{"formula": "cubic CaF2", "case": "interstitial Cu atom (Cu_i)", "xc": "r²SCAN with HSE06 band edges", "FWHM at 300 K of the luminescence from electron capture by a centre of charge +2 [eV]": 0.90}
{"formula": "BSi2Ti6(0001) surface", "sg": "P-62m, no. 189", "case": "top layer Ti3B, then Ti3Si2 and, on the other side, top layer Ti3Si2, then Ti3B", "xc": "r2SCAN", "average surface energy [J/m2]": 2.53, "azimuthally averaged mean surface stress (tensile > 0) [N/m]": 2.4}
{"formula": "EuPd2Sb2", "sg": "P4/nmm", "case": "(101) surface, ending in half a plane of Eu over PdSb", "xc": "r2SCAN", "isotropic surface stress f (tensile positive) [N/m]": 0.8}
{"formula": "MgN2Sn", "sg": "Pna2_1, no. 33", "case": "Er dopant on a Mg site (ErMg)", "xc": "r²SCAN with HSE06 band edges", "remark": "4f levels left out", "trap level Et − Ev (1+/0) [eV]": 2.24, "trap depth Ec − Et (1+/0) [eV]": 0.03}